Calculated properties

When the aqueous cleavage of the Si-H bond of Si(OSiH3)3-H (a cluster model of silicon's native oxide) by water (helped by ethylenediamine) (associative attack at 1 molar etchant, with 3 more water molecules included explicitly) is calculated with ωB97M-V/C-PCM//B3LYP-D4 (remark: this method missed its lab check; the change with temperature is unreliable), the log10 of the Eyring rate per bond in s⁻¹ (80 °C, 1 mol/L of etchant) is 1.3.
When In,Ta-codoped polar orthorhombic Hf<sub>0.5</sub>Zr<sub>0.5</sub>O<sub>2</sub> (Pca2₁) with 6.25% In and 6.25% Ta on the cation sites (stress-free cell, one SQS of composition Hf<sub>14</sub>Zr<sub>14</sub>In<sub>2</sub>Ta<sub>2</sub>O<sub>64</sub>, uniform +P to -P reversal, polar ↔ spacer layers) is calculated with r2SCAN+rVV10, the mean travel of the anions relative to the cations is 0.571 Å and the effective charge of an anion over its travel is -1.96 e.
We ran PBEsol on the asymmetric 51.7° grain boundary (6 -8 5)/(2 0 -1) (Σ25) in L12 Al3Sc (remark: not checked against measurements) and found that its grain boundary energy is 1.07 J/m².
We ran ωB97X-D3(BJ) on gaseous Al(nPr)Cl2 (name: dichloro(propyl)aluminium) and found that its zero-point energy is 2.649 eV.
When the aqueous cleavage of the Si-Ge bond of SiH(GeH3)(OH)-GeH3 (a cluster model of SiGe) by F⁻ (3 further explicit waters, etchant at 1 mol/L, associative path) is calculated with LC-ωPBE-D3(BJ)/SMD//B3LYP-D4 (remark: this method missed its lab check; the change with temperature is unreliable; ωB97M-V's barriers for Ge and SiGe are far above those from measured etch rates), the log10 of the Eyring rate per bond in s⁻¹ (80 °C, 1 mol/L of etchant) is 2.1.
When near-interface N vacancy in SiO<sub>2</sub>/GaN(1-100) (d = 3.4 Å from interface 2 into GaN, NN: 4 Ga) is calculated with HSE06 (remark: one site in one model; this method missed its lab check), the vertical level above valence band of GaN (charge +1 to 0) is 3.76 eV, the relaxation energy after the vertical transition (charge +1 to 0) is 0.82 eV, the vertical level above valence band of GaN (charge 0 to +1) is 2.08 eV, the relaxation energy after the vertical transition (charge 0 to +1) is 0.86 eV and the mass-weighted displacement ΔQ between the charge states (+1/0) is 4.3 amu^½ Å.
We ran r2SCAN+SOC + Boltzmann transport with a constant mean free path on Rh<sub>3</sub>LaSi<sub>2</sub> in Imma, no. 74 (r2SCAN-optimized geometry with lattice parameters c < a < b) (remark: the same calculation in r2SCAN missed its lab check; so anisotropic that a polycrystal's value can lie far from the mean) and found that its ordinary weak-field Hall coefficient at 295 K (negative if electron-like) (field along a) is 7.53 ×10⁻¹⁰ m³/C, its ordinary weak-field Hall coefficient at 295 K (negative if electron-like) (field along b) is 27.9 ×10⁻¹⁰ m³/C, its ordinary weak-field Hall coefficient at 295 K (negative if electron-like) (field along c) is 27.0 ×10⁻¹⁰ m³/C and its ordinary weak-field Hall coefficient at 295 K (negative if electron-like) (averaged over directions) is 20.8 ×10⁻¹⁰ m³/C.
We ran binary-encounter-Bethe (BEB) theory on Hartree-Fock orbitals with an ωB97M-V threshold on gaseous SnHCl2 (name: dichlorohydridotin) (remark: not checked against measurements) and found that its total electron-impact ionization cross section at 70 eV is 10.4 Å², its total electron-impact ionization cross section at 100 eV is 9.75 Å², its total electron-impact ionization cross section at 200 eV is 7.34 Å², its total electron-impact ionization cross section at 500 eV is 4.12 Å² and its total electron-impact ionization cross section at 1000 eV is 2.45 Å².
We ran PBEsol on the solute W on the (110) surface of Mo in Im-3m (unreconstructed, with the step along [1-11], on the vicinal (5 4 -1) surface with terraces 11.5 Å wide, one W per 8.1 Å of step, with W as an adatom on the terrace) (remark: converged only to about 0.04 eV) and found that its change in the work function from the clean surface's is -0.33 eV.
We ran HSE06 on mercury at the aluminum position in wurtzite aluminium nitride in P6<sub>3</sub>mc, no. 186 (net magnetization 1 μB (q = 0), 0 μB (q = -1)) (remark: such values missed their lab check) and found that its relaxation energy (charge 0, from the geometry of charge -1) is 0.55 eV, its Huang Rhys factor (charge 0, from the geometry of charge -1) is 15, its effective phonon energy (charge 0, along the 0/-1 configuration coordinate) is 26 meV, its relaxation energy (charge -1, from the geometry of charge 0) is 0.59 eV, its Huang Rhys factor (charge -1, from the geometry of charge 0) is 16 and its effective phonon energy (charge -1, along the 0/-1 configuration coordinate) is 28 meV.
When a bilayer of α-In2Se3-type Ga2S3 (fourfold side down) with its upper layer shifted 5/6 of the cell's long diagonal from AbBcA AbBcA stacking (sites lettered from the bottom, anions in capitals, AbBcA BcCaB is at 1/3) is calculated with r2SCAN+rVV10 (remark: not checked against measurements), the energy relative to AbBcA BcCaB stacking is 39.99 meV per unit cell, the interlayer spacing between the facing atomic planes is 3.454 Å and the electrostatic potential step (vacuum above minus below) is -3131.0 mV.
We ran binary-encounter-Bethe (BEB) theory on Hartree-Fock orbitals with an ωB97M-V threshold on gaseous SnMe2I2 (name: diiododimethyltin) (remark: not checked against measurements) and found that its total electron-impact ionization cross section at 70 eV is 19.7 Å², its total electron-impact ionization cross section at 100 eV is 18.2 Å², its total electron-impact ionization cross section at 200 eV is 13.4 Å², its total electron-impact ionization cross section at 500 eV is 7.45 Å² and its total electron-impact ionization cross section at 1000 eV is 4.41 Å².
When Ruddlesden-Popper Sr3Ti2O7 ((001) film at +3% biaxial strain, space group Cmc21) is calculated with LDA (remark: not checked against measurements), the strain energy relative to the stress-free cell is 223.1 meV per formula unit and the mean in-plane stress (positive if tensile) is 6.4 GPa.
We ran PBEsol on HSE06 geometries on an iron substitutional in elemental silicon-I (charge +1, spin 3/2, about Cs symmetry, nucleus: Si with 3 Si at 2.35 Å and 1 Fe at 2.43 Å, 2.43 Å from the atom with the most spin) (remark: not fully relaxed; another electronic state than HSE06's; may be spin-contaminated; not a gapped ground state in this method; sensitive to the k-mesh; rough, as it's sensitive to the k-mesh; the isotropic part lacks core polarization) and found that its isotropic ²⁹Si hyperfine coupling a is 12.3 MHz and its axial ²⁹Si hyperfine coupling b (A∥ = a + 2b) is 1.76 MHz.
We ran LC-ωPBE-D3(BJ)/SMD//B3LYP-D4 on the aqueous cleavage of the Si-C bond of SiF-CH2 at a corner of the cage Si4(CH2)6, whose other corners bear H (a cluster model of SiC) by F⁻ (associative attack at 1 molar etchant, with 3 more water molecules included explicitly) (remark: this method missed its lab check; the change with temperature is unreliable) and found that its log10 of the Eyring rate per bond in s⁻¹ (80 °C, 1 mol/L of etchant) is -16.3.
We ran r2SCAN on a Ga atom (bonded to 4 O; 3.50 Å from the defect) at an O vacancy holding two H (charge +2; as one H on metal and a hydroxyl; the missing O was bonded to 1 In, 1 Ga and 1 Zn; nearest metals Ga at 1.6 Å, Zn at 2.0 Å, Zn at 3.0 Å, In at 3.0 Å and In at 3.6 Å) in low-density a-InGaZnO<sub>4</sub> (ρ = 5.24 g/cm³) (remark: not checked against measurements; a learned potential made the glass; without the cell's charged background, about 0.2 eV higher per unit of positive charge; with the core hole its sign may differ) and found that its initial-state Ga 1s binding-energy shift (relative to its element's mean in the defect-free film) is 0.13 eV and its initial-state Ga 1s binding-energy shift (relative to the same atom without the defect) is 0.01 eV.
We ran transition-state theory on rev-vdW-DF2//r2SCAN+rVV10 on the reaction Mo(CO)6 → Mo(CO)5* + CO at a full inhibitor layer of trimethoxy(phenyl)silane (bound by SiPh(OMe)3 + H* → SiC8H11O2* + CH4O; 2.1 per nm²), less one molecule per cell, on a-SiO<sub>2</sub> (4.1 OH/nm²) (supercell area 1.45 nm², p<sub>gas</sub> = 10 Pa) (remark: not checked against measurements; one patch of a glass that a learned potential made; the reference layer relaxed to a lower form; the slab has a lower form; with estimated vibrations) and found that its log10 of the net rate per site in s⁻¹, ignoring competing reactions (150 °C) is -8.9, its log10 of the net rate per site in s⁻¹, ignoring competing reactions (250 °C) is -7.3 and its log10 of the net rate per site in s⁻¹, ignoring competing reactions (350 °C) is -6.1.
When [CH3][N]1[SiH]2[N]([CH3])[C]12[CH3] adsorbed on Co(0001) is calculated with RPBE//rev-vdW-DF2 (remark: the same calculation in rev-vdW-DF2 missed its lab check; some starts fell apart, so it may be short-lived), the adsorption energy (negative if bound) is -2.28 eV and the formation energy (against CH4(g), NH3(g), SiH4(g) and H2(g)) is 4.02 eV.
When an O atom (neighbours Zn at 1.91 Å (which has 3 O), Zn at 1.98 Å (4 O), Zn at 1.99 Å (4 O), Zn at 2.05 Å (4 O); 2.8 Å from the defect) at an O vacancy (charge +1; the missing O was bonded to 1 Ga and 2 Zn; nearest metals Ga at 1.7 Å, Zn at 1.9 Å, Zn at 2.0 Å, Ga at 3.1 Å and Zn at 3.2 Å) in gallium zinc oxide (amorphous, 1 Ga per 5 Zn) is calculated with LAK on r2SCAN geometries (remark: a learned potential made the glass; this form is never the stable one in HSE06), the net s spin on the atom (in its PAW sphere) is 0.004 electrons and the net p spin on the atom (in its PAW sphere) is 0.059 electrons.
When an O atom (bonded to 2 Ga and 1 Zn; 3.20 Å from the defect) at interstitial H (charge +1; as a hydroxyl; nearest metals Zn at 2.4 Å, In at 2.5 Å, Zn at 2.6 Å, In at 2.7 Å and Ga at 3.0 Å) in amorphous indium gallium zinc oxide with an atomic ratio of In:Ga:Zn = 4:2:3 is calculated with r2SCAN (remark: not checked against measurements; a learned potential made the glass; without the cell's charged background, about 0.2 eV higher per unit of positive charge; with the core hole its sign may differ), the initial-state O 1s binding-energy shift (relative to its element's mean in the defect-free film) is -0.18 eV and the initial-state O 1s binding-energy shift (relative to the same atom without the defect) is 0.21 eV.
When an O atom (neighbours Ga at 1.83 Å (which has 4 O), Zn at 1.95 Å (4 O), In at 2.21 Å (6 O), Zn at 2.26 Å (4 O); 2.95 Å from the defect) at an O vacancy (charge 0; the missing O was bonded to 1 In, 1 Ga and 1 Zn; nearest metals Ga at 1.6 Å, Zn at 1.8 Å, In at 2.0 Å, Zn at 3.4 Å and Ga at 3.5 Å) in amorphous indium gallium zinc oxide with an atomic ratio of In:Ga:Zn = 1:2:1 is calculated with HSE06 on r2SCAN geometries (remark: such values missed their lab check; a learned potential made the glass), the quadrupole coupling C_Q of ¹⁷O is 2.60 MHz and the field-gradient asymmetry η is 0.81.
When V<sub>2</sub>HfH<sub>4</sub> in I4<sub>1</sub>/a, no. 88 (r²SCAN geometry) is calculated with PBEsol, the product ρλ of resistivity and mean free path (constant mean free path, along a) is 12.5 ×10⁻¹⁶ Ω m², the product ρλ of resistivity and mean free path (constant mean free path, along c) is 17.3 ×10⁻¹⁶ Ω m² and the product ρλ of resistivity and mean free path (constant mean free path, from the conductivity's mean over directions) is 13.8 ×10⁻¹⁶ Ω m².
When F segregated at the Σ9 (114)[1-10] symmetric tilt grain boundary in bcc W (minimum-energy interstitial configuration, one solute per 0.85 nm²) is calculated with r2SCAN (remark: this method missed its lab check), the segregation energy from a substitutional site in bulk W (negative if bound) is -3.48 eV.
We ran r2SCAN+rVV10 on rutile-structured TiO<sub>2</sub> with Ti-site co-substitution of 1 Al and 1 Ta per 8-f.u. supercell (most energetically favorable configuration examined, (110) film with -2% biaxial misfit strain, symmetry Cm, ideal rutile parent-cell axes a ≤ b) (remark: this method missed its lab check; for one orientation of the dopants; the cell is polar, so this may be a frozen ferroelectric's response; r2SCAN+rVV10 missed a lab check of how strain shifts anatase's soft mode; undoped rutile TiO2 comes out much too soft) and found that its soft-mode frequency along a is 58 cm-1, its soft-mode frequency along b is 58 cm-1, its soft-mode frequency along c is 228 cm-1, its soft-mode share of the ionic permittivity along a is 0.28, its soft-mode share of the ionic permittivity along b is 0.28 and its soft-mode share of the ionic permittivity along c is 0.24.
When gaseous HCOOH (10 Pa diluted in 100 Pa N<sub>2</sub>) is calculated with unimolecular rate theory on ωB97M(2)//PBE0-D3(BJ) (remark: the same calculation in ωB97M-V missed its lab check on main-group rates), the log10 of the total one-step unimolecular decomposition rate in s⁻¹ (100 °C) is -26.4, the log10 of the total one-step unimolecular decomposition rate in s⁻¹ (200 °C) is -18.3, the log10 of the total one-step unimolecular decomposition rate in s⁻¹ (300 °C) is -13.0, the log10 of the total one-step unimolecular decomposition rate in s⁻¹ (400 °C) is -9.3 and the temperature at which the total one-step unimolecular decomposition rate reaches 0.01 s⁻¹ is 765 °C.
We ran r2SCAN on layered hexagonal (held flat) Al0.67Sc0.33N with Ga on 16.7% of the cation sites (clamped to the wurtzite phase's (0001) plane at -2% biaxial strain, one quasi-random Al24Sc16Ga8N48 cell) (remark: not checked against measurements) and found that its lattice constant a is 3.207 Å and its lattice constant c is 4.743 Å.
We ran optB88-vdW//r2SCAN+rVV10 on H2 adsorbed on a full inhibitor layer of iodoethane (bound by EtI + H* → C2H5* + HI; 4.5 per nm²) on a-Al<sub>2</sub>O<sub>3</sub> (7.2 OH/nm²) (surface cell area 1.11 nm²) (remark: r2SCAN+rVV10 missed its lab check on layers' densities and losses; one patch of a glass that a learned potential made; the slab has a lower form) and found that its molecular adsorption energy (negative if bound) is -0.17 eV.
We ran r2SCAN ΔSCF on an O atom (neighbours Ga at 1.84 Å (which has 5 O), In at 2.07 Å (4 O), In at 2.15 Å (6 O); 3.86 Å from the defect) at interstitial H (charge -1; as H on metal; nearest metals Zn at 1.7 Å, In at 1.9 Å, In at 2.8 Å, Zn at 3.0 Å and Zn at 3.2 Å) in amorphous indium gallium zinc oxide with an atomic ratio of In:Ga:Zn = 3:1:2 (remark: not checked against measurements; a learned potential made the glass; usually not the lowest form at this charge; includes a lasting rearrangement of the glass; without the cell's charged background, about 0.2 eV higher per unit of positive charge) and found that its core-level O 1s binding-energy shift (relative to its element's mean in the defect-free film) is -0.03 eV.
We ran r2SCAN+rVV10 on perovskite-structured BaZrO<sub>3</sub> (biaxially strained (110) film, ε = 0%, space group C2/c) (remark: not checked against measurements; its symmetry isn't settled) and found that its strain energy relative to the stress-free cell is 0.1 meV per formula unit and its mean in-plane stress (positive if tensile) is 0.0 GPa.
We ran binary-encounter-Bethe (BEB) theory on Hartree-Fock orbitals with an ωB97M-V threshold on gaseous Mg(iPr-amd)2 (name: bis(N,N'-diisopropylacetamidinato)magnesium) (remark: not checked against measurements) and found that its total electron-impact ionization cross section at 8 eV is 0.224 Å², its total electron-impact ionization cross section at 10 eV is 0.996 Å², its total electron-impact ionization cross section at 12 eV is 2.06 Å², its total electron-impact ionization cross section at 15 eV is 5.99 Å², its total electron-impact ionization cross section at 20 eV is 16.8 Å² and its total electron-impact ionization cross section at 30 eV is 33.3 Å².
When O2 adsorbed on hydroxylated wurtzite ZnO(0001), with 5.6 bridging OH per nm² (coverage 0.92 per nm², intact) is calculated with HSE06-D3//r2SCAN+rVV10 (remark: not checked against measurements; the slab has an unscreened polarization field), the adsorption energy (negative if bound) is -0.09 eV.
We ran B2GP-PLYP-D3(BJ)//ωB97X-D3(BJ) on the electron-attachment-induced fragmentation of vapor-phase CrBr<sub>4</sub> into CrBr<sub>3</sub>⁻ and neutral Br (remark: not checked against measurements; spin-contaminated) and found that its thermochemical threshold energy at 0 K is -1.48 eV.